CrOCl (Pmmn), sheet, 1 layer
functional: DFT-PBE
net magnetization: 1.00 μ_B/atom

lead monoselenide (Cmcm), 2D sheet, 3-layer slab
functional: rev-vdW-DF2
valence band maximum below the vacuum level: 4.64 eV

SnPbSTe (R3m), neutral Sn monovacancy, 28-atom host supercell, chemical potentials taken from the elemental phases
functional: DFT-PBE
formation energy: 1.37 eV

plumbous bromide(100) (P42/mnm), 17.6 Å thin film
functional: DFT-PBEsol
valence band maximum below the vacuum level: 6.54 eV

Co2Nb (I41/amd), Mn substitutional on Co, biaxial ε∥ = -1% on (001), 25% Mn
functional: DFT-PBE
DOS within ~0.4 eV of EF: 1.297 states/eV per atom
electron spin polarization in an energy window around EF: 5.33 %
net magnetic moment of the simulation cell (spin only): 1.99 μ_B
largest single-site spin moment (m_max): 1.728 μ_B

In2PSb (R3m), neutral P interstitial, 28-atom host supercell, chemical potentials taken from the elemental phases
functional: DFT-PBEsol
formation energy: 1.83 eV

Ge2CO2 (I-4m2)
functional: HSE06@PBE
computed largest spacing between adjacent energy levels near the Fermi level: 2.746 eV
computed HOMO-LUMO energy gap ΔEHL: 2.746 eV

AlScIn4N6 (Cm)
functional: DFT-PBEsol
average electron effective mass: 0.14 m₀

Nb2LiNaO6 (R3)
functional: DFT-PBE
remark: doubtful: it includes the strain energy of another functional's geometry
formation energy from the elements: -2.53 eV atom⁻¹

titanium(IV) oxide(B), (001) facet, 6.3 Å thin film
functional: DFT-PBEsol
conduction band minimum below the vacuum level: 4.40 eV
lab value: TiO2 (phase not stated): electron affinity = 4.2 eV (approximate, solar cell photoanode)

Ge3Sn3N8 (P-6)
functional: MACE-MPA-0 (machine-learned potential)
V/N: 14.7 Å3/atom

Sn3SeTe2 (P-3m1), (11-20) surface, 8.9 Å film
functional: DFT-PBE
valence band maximum below the vacuum level: 4.58 eV

wurtzite gallium monophosphide(11-20) (P63mc), 5.7 Å thin film
functional: DFT-PBE
conduction band minimum below the vacuum level: 4.48 eV
lab value: GaP (cubic, F-43m): electron affinity = 4 eV

TiCs2Cl4Br2(110) (Imm2), 18.0 Å thin film
functional: DFT-HSE06
computed E_gap: 2.93 eV

ZrHfBa2S6 (P21/c)
functional: WC
remark: doubtful: it includes the strain energy of another functional's geometry
mixing enthalpy with respect to Pnma BaZrS3 and Pnma BaHfS3: -0.413 meV/atom

tantalum disulphide, 2D sheet
functional: DFT-r2SCAN
work function Φ: 6.05 eV

ZnMgO2(11-20) (P-6m2), 8.8 Å thin film
functional: DFT-PBE
valence band maximum below the vacuum level: 4.91 eV

AlCuCo(110) (F-43m), 5.8 Å thin film
functional: WC
net magnetization: 0.24 μ_B/atom

Ge3Si2C3 (P3m1), neutral Si monovacancy (site 2 of 2), 32-atom supercell
functional: GFN1-xTB (tight binding)
DOS within ~0.4 eV of EF: 0.139 states/eV per atom

CdPtY (I4mm)
functional: PET-OMat-S (machine-learned potential)
remark: without LO-TO splitting
highest-frequency Γ mode without LO–TO splitting: 195 cm-1

AlLaCaO4(100) (I4mm), 9.3 Å thin film
functional: DFT-PBEsol
surface formation energy: 1.36 J m-2

SnPbSe2 (R-3m)
functional: DFT-r2SCAN
lattice constant a: 4.312 angstrom
unit-cell parameter c: 21.14 angstrom
theoretical density: 7.078 g/cm^3
average nearest-neighbour interatomic distance: 3.034 angstrom
shortest interatomic distance: 3.018 angstrom

TaRu2Al (P4/mmm), (110) surface, 4.4 Å film
functional: DFT-r2SCAN
work function Φ: 4.67 eV

Mo3S5Se (Cm), Cl substituting for S (site 3 of 5), 6.67% Cl
functional: PBE+D3(BJ)
computed largest spacing between adjacent energy levels near the Fermi level: 0.665 eV
computed HOMO-LUMO energy gap ΔEHL: 0.000 eV